Calculated properties

Within DFT (PBEsol), the band of the bend of OH bonded to Si (mixed with the Si-O stretch of OH bonded to Si; motion of the slab's own bonds; one mode per cell) at the reacting site before the step O-H* + SiH3(NiPr2) → O-SiH3* + HNiPr2 on OH-terminated α-cristobalite SiO2(101) with 4.9 single Si-OH groups per nm² (1.6 nm² surface cell) (remark: not checked against measurements) is found to have a surface-normal component of the infrared intensity per cell of 11 km/mol. Within DFT (PBEsol), the band of the antisymmetric deformation of CH3 bonded to Si (2 modes per cell) at the reacting site after the step SiH3CH3(g) → SiH3* + CH3* (at the two atoms of one dimer (bare Si and bare Ge)) on otherwise H-terminated Si(001)-2×1 (2.4 nm² surface cell) (remark: not checked against measurements; the product may have lower forms) is found to have a surface-normal component of the infrared intensity per cell of 1.0 km/mol.